Relaxed structures from a DFT study of a vacancy of B next to interstitial H in BN (F-43m)

They can include metastable forms, forms that only their symmetry keeps from distorting, and reference structures, such as a clean host or a free molecule. Many lattices were held, and may come from another functional. Learned potentials proposed many of the starting structures, and made any amorphous part.

A supercell with the defect (107 B, 1 H and 108 N atoms, charge +1, net moment 3 μB), relaxed in HSE06:
216
Lattice="0 10.8294 0 -10.8294 0 0 0 0 10.8294" pbc="T T T"
B -7.215 0 0
B -3.613 -0.001 -0.001
B -5.414 1.806 -0.001
B -1.816 1.816 0.018
B -3.616 3.616 0.005
B 0.001 3.613 -0.001
B -9.023 5.414 -0.001
B -5.415 5.415 0
B -1.806 5.414 -0.001
B -7.215 7.214 0.001
B 0 7.215 0
B -9.007 9.007 0.006
B -5.415 9.023 -0.001
N -6.316 0.903 0.902
N -2.707 0.903 0.902
N -8.109 2.719 0.907
N -4.513 2.708 0.903
N -0.903 2.707 0.902
N -9.926 4.512 0.902
N -6.315 4.514 0.903
N -2.708 4.512 0.903
N -8.121 6.316 0.902
N -4.514 6.315 0.903
N -0.903 6.316 0.902
N -9.926 8.122 0.901
N -6.316 8.121 0.902
N -2.719 8.109 0.907
N -8.122 9.926 0.901
N -4.512 9.926 0.902
N -9.813 1.015 1.015
N -1.016 9.813 1.015
B -5.414 -0.001 1.806
B -1.816 0.018 1.816
B -7.21 1.808 1.808
B -3.614 1.809 1.809
B -0.018 1.816 1.816
B -9.02 3.618 1.807
B -5.414 3.612 1.806
B -1.809 3.614 1.809
B -7.217 5.415 1.806
B -3.612 5.414 1.806
B 0.001 5.414 1.806
B -9.02 7.215 1.808
B -5.416 7.217 1.806
B -1.808 7.21 1.808
B -10.817 9.01 1.819
B -7.215 9.02 1.808
B -3.618 9.02 1.807
B -9.01 10.816 1.819
N -8.109 0.907 2.719
N -4.513 0.903 2.708
N -0.903 0.903 2.707
N -9.921 2.716 2.716
N -6.314 2.709 2.709
N -2.708 2.708 2.708
N -8.12 4.514 2.708
N -4.512 4.512 2.708
N -0.903 4.512 2.708
N -9.926 6.316 2.708
N -6.317 6.317 2.708
N -2.709 6.314 2.709
N -8.121 8.121 2.708
N -4.514 8.12 2.708
N -0.907 8.109 2.719
N -9.927 9.927 2.706
N -6.316 9.925 2.708
N -2.716 9.921 2.716
B -3.616 0.005 3.616
B 0.001 -0.001 3.613
B -9.02 1.807 3.618
B -5.414 1.807 3.612
B -1.809 1.809 3.614
B -7.218 3.611 3.611
B -3.612 3.612 3.611
B -0.005 3.616 3.616
B -9.022 5.415 3.611
B -5.415 5.415 3.611
B -1.807 5.414 3.612
B -10.825 7.212 3.616
B -7.218 7.218 3.611
B -3.611 7.217 3.611
B -9.02 9.02 3.614
B -5.415 9.022 3.611
B -1.807 9.02 3.618
B -7.212 10.825 3.616
N -9.926 0.902 4.511
N -6.315 0.903 4.514
N -2.708 0.903 4.512
N -8.12 2.709 4.514
N -4.512 2.708 4.512
N -0.903 2.708 4.512
N -9.925 4.513 4.513
N -6.316 4.512 4.512
N -2.708 4.512 4.512
N -8.121 6.317 4.512
N -4.512 6.316 4.512
N -0.903 6.315 4.514
N -9.926 8.121 4.513
N -6.317 8.121 4.512
N -2.709 8.12 4.514
N -8.121 9.926 4.513
N -4.513 9.925 4.513
N -0.902 9.926 4.511
B -9.023 0 5.414
B -5.415 0 5.414
B -1.806 -0.001 5.414
B -7.217 1.806 5.415
B -3.612 1.807 5.414
B 0.001 1.806 5.414
B -9.022 3.611 5.415
B -5.415 3.611 5.415
B -1.807 3.612 5.414
B -7.219 5.415 5.415
B -3.611 5.415 5.415
B 0 5.415 5.414
B -9.023 7.218 5.415
B -5.415 7.218 5.415
B -1.806 7.217 5.415
B -7.218 9.023 5.415
B -3.612 9.022 5.415
B 0 9.023 5.414
N -8.121 0.903 6.316
N -4.514 0.903 6.315
N -0.903 0.903 6.316
N -9.926 2.708 6.315
N -6.317 2.708 6.316
N -2.709 2.709 6.314
N -8.121 4.512 6.317
N -4.512 4.512 6.316
N -0.903 4.514 6.315
N -9.926 6.315 6.315
N -6.317 6.317 6.317
N -2.708 6.317 6.316
N -8.121 8.121 6.316
N -4.513 8.121 6.316
N -0.903 8.121 6.316
N -9.927 9.927 6.316
N -6.316 9.926 6.315
N -2.708 9.925 6.315
B -7.215 0.001 7.214
B 0 0 7.215
B -9.02 1.808 7.215
B -5.415 1.806 7.217
B -1.808 1.808 7.21
B -10.825 3.617 7.212
B -7.218 3.611 7.218
B -3.611 3.611 7.217
B -9.023 5.415 7.218
B -5.415 5.415 7.218
B -1.806 5.415 7.217
B -7.219 7.218 7.218
B -3.611 7.218 7.218
B -0.001 7.214 7.214
B -9.023 9.022 7.214
B -5.415 9.023 7.218
B -1.808 9.02 7.215
B -3.617 10.825 7.212
N -9.926 0.901 8.121
N -6.316 0.903 8.121
N -2.719 0.907 8.109
N -8.121 2.708 8.121
N -4.514 2.709 8.12
N -0.907 2.719 8.109
N -9.926 4.513 8.121
N -6.317 4.512 8.121
N -2.709 4.514 8.12
N -8.121 6.316 8.121
N -4.512 6.317 8.121
N -0.903 6.316 8.121
N -9.925 8.116 8.115
N -6.316 8.121 8.121
N -2.708 8.121 8.121
N -8.116 9.925 8.115
N -4.513 9.926 8.121
N -0.902 9.926 8.121
B -9.007 0.006 9.006
B -5.415 -0.001 9.023
B -10.816 1.819 9.01
B -7.215 1.808 9.02
B -3.618 1.807 9.02
B -9.02 3.614 9.02
B -5.415 3.611 9.022
B -1.807 3.618 9.02
B -7.218 5.415 9.022
B -3.612 5.415 9.022
B 0 5.414 9.023
B -9.023 7.214 9.022
B -5.415 7.218 9.022
B -1.808 7.215 9.02
B -7.214 9.022 9.022
B -3.614 9.02 9.02
B -0.006 9.007 9.007
B -1.819 10.816 9.01
N -1.016 1.015 9.813
N -8.122 0.901 9.926
N -4.512 0.902 9.926
N -9.927 2.706 9.927
N -6.316 2.708 9.925
N -2.716 2.716 9.921
N -8.121 4.513 9.926
N -4.513 4.513 9.925
N -0.902 4.511 9.926
N -9.927 6.316 9.926
N -6.316 6.315 9.926
N -2.708 6.316 9.925
N -8.116 8.116 9.925
N -4.513 8.121 9.925
N -0.902 8.122 9.926
N -9.881 9.881 9.881
N -6.316 9.927 9.926
N -2.706 9.927 9.927
H -10.477 10.478 10.476
B -9.01 1.819 10.816
B -7.212 3.617 10.825
B -3.617 7.212 10.825
B -1.819 9.01 10.816

A supercell with the defect (107 B, 1 H and 108 N atoms, charge +1, net moment 1 μB), relaxed in HSE06:
216
Lattice="0 10.8294 0 -10.8294 0 0 0 0 10.8294" pbc="T T T"
B -7.216 0 -0.001
B -3.612 0 0
B -5.415 1.806 0
B -1.817 1.819 0.016
B -3.617 3.617 0.004
B 0 3.614 0
B -9.023 5.415 -0.001
B -1.806 5.415 0
B -7.214 7.214 0
B 0.001 7.215 0
B -9.006 9.004 0.001
B -5.415 9.023 -0.001
N -6.317 0.902 0.902
N -2.706 0.903 0.903
N -8.114 2.716 0.907
N -4.513 2.708 0.903
N -0.904 2.709 0.904
N -9.927 4.512 0.902
N -6.316 4.513 0.903
N -2.709 4.513 0.903
N -8.121 6.316 0.902
N -4.513 6.316 0.903
N -0.903 6.317 0.903
N -9.926 8.122 0.901
N -6.316 8.121 0.902
N -2.715 8.113 0.908
N -8.124 9.926 0.9
N -4.511 9.927 0.902
N -9.827 1.014 1.013
N -1.012 9.819 1.02
B -5.415 0 1.806
B -1.817 0.016 1.819
B -7.212 1.807 1.807
B -3.614 1.809 1.809
B -0.018 1.819 1.818
B -9.022 3.618 1.808
B -5.414 3.612 1.806
B -1.81 3.615 1.809
B -7.218 5.415 1.805
B -3.612 5.415 1.806
B 0 5.415 1.806
B -9.021 7.215 1.808
B -5.416 7.218 1.805
B -1.807 7.211 1.808
B -10.816 9.009 1.819
B -7.216 9.02 1.807
B -3.617 9.022 1.808
B -9.016 10.811 1.815
N -8.114 0.908 2.715
N -4.513 0.903 2.708
N -0.904 0.904 2.709
N -9.922 2.718 2.718
N -6.316 2.709 2.708
N -2.709 2.709 2.708
N -8.12 4.514 2.708
N -4.513 4.513 2.708
N -0.904 4.513 2.708
N -9.926 6.316 2.708
N -6.317 6.317 2.707
N -2.709 6.315 2.709
N -8.121 8.121 2.707
N -4.514 8.121 2.708
N -0.907 8.11 2.719
N -9.927 9.926 2.708
N -6.317 9.926 2.707
N -2.717 9.922 2.718
B -3.617 0.005 3.617
B 0 0 3.614
B -9.022 1.808 3.618
B -5.414 1.806 3.611
B -1.81 1.81 3.615
B -7.218 3.611 3.611
B -3.612 3.612 3.611
B -0.005 3.617 3.617
B -9.023 5.415 3.611
B -5.415 5.415 3.61
B -1.807 5.414 3.612
B -10.825 7.212 3.617
B -7.218 7.218 3.611
B -3.612 7.218 3.611
B -9.02 9.019 3.614
B -5.415 9.023 3.611
B -1.808 9.021 3.618
B -7.213 10.823 3.616
N -9.927 0.903 4.512
N -6.316 0.903 4.513
N -2.709 0.903 4.513
N -8.12 2.708 4.513
N -4.513 2.708 4.512
N -0.904 2.709 4.513
N -9.926 4.513 4.513
N -6.317 4.512 4.512
N -2.708 4.513 4.512
N -8.121 6.317 4.512
N -4.513 6.317 4.512
N -0.903 6.315 4.514
N -9.926 8.121 4.513
N -6.317 8.121 4.512
N -2.709 8.12 4.514
N -8.121 9.926 4.512
N -4.514 9.926 4.513
N -0.903 9.927 4.512
B -9.023 -0.001 5.415
B -1.806 0 5.415
B -7.218 1.806 5.415
B -3.612 1.807 5.414
B 0 1.807 5.414
B -9.023 3.612 5.415
B -5.415 3.61 5.414
B -1.807 3.612 5.414
B -7.218 5.415 5.414
B -3.611 5.415 5.414
B 0.001 5.415 5.415
B -9.022 7.217 5.414
B -5.415 7.218 5.414
B -1.806 7.217 5.415
B -7.217 9.022 5.414
B -3.612 9.022 5.415
B 0.001 9.023 5.415
B -5.415 10.828 5.415
N -8.121 0.902 6.316
N -4.513 0.903 6.316
N -0.903 0.903 6.316
N -9.926 2.708 6.316
N -6.317 2.707 6.316
N -2.709 2.709 6.315
N -8.121 4.512 6.316
N -4.513 4.512 6.316
N -0.903 4.514 6.315
N -9.926 6.315 6.315
N -6.316 6.317 6.316
N -2.708 6.317 6.317
N -8.12 8.12 6.315
N -4.512 8.121 6.317
N -0.902 8.121 6.316
N -9.926 9.927 6.316
N -6.315 9.926 6.315
N -2.708 9.926 6.316
B -7.214 0 7.214
B 0.001 0 7.215
B -9.021 1.808 7.215
B -5.416 1.806 7.218
B -1.807 1.809 7.211
B -10.825 3.617 7.212
B -7.218 3.611 7.217
B -3.612 3.611 7.218
B -9.022 5.415 7.217
B -5.415 5.415 7.218
B -1.806 5.416 7.217
B -7.218 7.218 7.218
B -3.611 7.218 7.217
B 0 7.214 7.213
B -9.021 9.021 7.212
B -5.414 9.022 7.218
B -1.807 9.02 7.215
B -3.616 10.824 7.213
N -9.926 0.901 8.121
N -6.316 0.902 8.121
N -2.715 0.908 8.113
N -8.121 2.708 8.121
N -4.514 2.709 8.12
N -0.907 2.719 8.11
N -9.926 4.513 8.12
N -6.317 4.512 8.121
N -2.709 4.514 8.12
N -8.12 6.315 8.12
N -4.512 6.317 8.121
N -0.902 6.316 8.121
N -9.925 8.113 8.113
N -6.315 8.121 8.12
N -2.707 8.121 8.121
N -8.114 9.925 8.113
N -4.512 9.926 8.121
N -0.9 9.925 8.122
B -9.005 0.001 9.003
B -5.415 0 9.023
B -10.815 1.82 9.009
B -7.216 1.808 9.02
B -3.617 1.808 9.022
B -9.02 3.614 9.019
B -5.415 3.612 9.022
B -1.808 3.619 9.021
B -7.217 5.415 9.022
B -3.612 5.415 9.022
B 0.001 5.415 9.022
B -9.021 7.213 9.021
B -5.414 7.218 9.022
B -1.807 7.215 9.02
B -7.213 9.021 9.021
B -3.613 9.02 9.02
B -0.001 9.003 9.002
B -1.814 10.813 9.013
N -1.011 1.02 9.819
N -8.124 0.9 9.925
N -4.511 0.903 9.927
N -9.927 2.708 9.926
N -6.317 2.708 9.926
N -2.717 2.718 9.922
N -8.121 4.513 9.925
N -4.514 4.513 9.926
N -0.903 4.512 9.926
N -9.926 6.316 9.926
N -6.315 6.315 9.926
N -2.708 6.316 9.926
N -8.114 8.114 9.925
N -4.512 8.121 9.926
N -0.9 8.122 9.925
N -9.877 9.875 9.874
N -6.317 9.927 9.926
N -2.705 9.927 9.927
H -10.47 10.464 10.462
B -9.015 1.815 10.811
B -7.213 3.616 10.823
B -5.415 5.415 10.828
B -3.616 7.213 10.824
B -1.814 9.013 10.812
